First-principles data

When Au$_\text{Al}$ in AlN (aluminium nitride) (charge +2, spin 1, about C3v symmetry, nucleus: Al with 4 N at 1.86 to 1.89 Å, 1.89 Å from the atom with the most spin, mean of 6 alike) is calculated with DD-PBE0 on HSE06 geometries (remark: the isotropic part lacks core polarization), the isotropic ²⁷Al hyperfine coupling a is -5.78 MHz and the axial ²⁷Al hyperfine coupling b (A∥ = a + 2b) is 0.82 MHz.